Task: estimate the BLYP+D3 result for Mg3 O4 Zn1 in Pmmm, no. 47.
Answer: calculated band gap 3.1 eV

Q: What does GGA-PBEsol give for Al1 In1 Y4 Zn2 in R-3m, no. 166?
A: The calculated band gap is 0.0 eV.

Task: estimate the r2SCAN+SOC result for Br3 Cl1 Cs1 Cu2 Tl1 in P1, no. 1.
Answer: calculated band gap 2.3 eV

Q: What does HSE give for Hf1 Mg1 N2 in R-3m, no. 166 (10 GPa)?
A: The calculated band gap is 2.1 eV.

Q: What does optB88-vdW give for Ag1 Pd2 Sn1 in P4/mmm, no. 123?
A: The calculated band gap is 0.0 eV.

Q: What does evGW0@r2SCAN give for Ca1 Ga2 Mg2 N4 in Cm, no. 8 (fixed CaMg$_{2}$Al$_{2}$N$_{4}$ cell)?
A: The calculated band gap is 3.3 eV.

Task: estimate the DD-RSH-CAM+SOC result for Ta2O5 in Cmmm (+3.6% biaxial strain in the (100) plane, other dimensions held).
Answer: calculated band gap 4.5 eV
When unstrained Ta2O5 (phase not stated) is measured, the band gap is 3.9 eV.

Q: What does HSE give for Cd1 Cl8 Hg1 Pd1 Rb2 in Cm, no. 8?
A: The calculated band gap is 3.3 eV.

Q: What does revM06 give for Cd1 Sc2 Se1 Te3 in P1, no. 1?
A: The calculated band gap is 3.7 eV.

Task: estimate the PBE0 result for B2NP in P-4m2.
Answer: calculated band gap 2.1 eV

Task: estimate the HSE result for Al2RuCu in Fm-3m.
Answer: calculated band gap 0.0 eV

Task: estimate the HSE result for In2 Rh1 Y1 in Cmcm, no. 63.
Answer: calculated band gap 0.0 eV

Task: estimate the GW (G0W0 from r2SCAN) result for Br1 Cl1 Cu1 Li4 N1 in Imm2, no. 44 ((010) in-plane biaxial strain of +0.5%).
Answer: calculated band gap 2.2 eV

Q: What does HISS give for Mg2VO4 in C2/m?
A: The calculated band gap is 4.5 eV.

Task: estimate the GGA-PBEsol result for Pt2 Rh1 Sn2 in P-3m1, no. 164.
Answer: calculated band gap 0.0 eV

Task: estimate the HSE result for Cl6 K3 Sc1 in R-3, no. 148.
Answer: calculated band gap 5.8 eV

Task: estimate the GGA-PBEsol result for CuNi4Zn5 in P4/mmm.
Answer: calculated band gap 0.0 eV

Task: estimate the HSE result for Cd2 Mg1 Te4 Zn1 in Cm, no. 8 ((010) in-plane biaxial strain of +3%).
Answer: calculated band gap 1.6 eV

Q: What does HSE give for Ba2CuSi in R3m (on the lattice of Ba2PtSi)?
A: The calculated band gap is 0.0 eV.

Task: estimate the r²SCAN result for Al1 As3 Bi3 In5 in P3m1, no. 156 (fixed In$_{5}$AlAs$_{3}$Sb$_{3}$ cell).
Answer: calculated band gap 0.0 eV

Q: What does WC give for antifluorite magnesium silicide (remark: doubtful: the gap is so narrow that the bands may be crossed or inverted)?
A: The calculated band gap is 0.1 eV.
Experiment gives it a band gap of 0.77 eV (antifluorite, 0 K).

Q: What does PBE0 give for chalcopyrite CuBSe$_{2}$?
A: The calculated band gap is 3.1 eV.

Task: estimate the LDA (VWN) result for Hf1 Mo1 S3 Te1 in P3m1, no. 156 (0.5 GPa).
Answer: calculated band gap 0.0 eV

Q: What does HSE give for Al1 Cu6 Mg1 in Fm-3m, no. 225 (fixed Pt$_{6}$MgAl cell)?
A: The calculated band gap is 0.0 eV.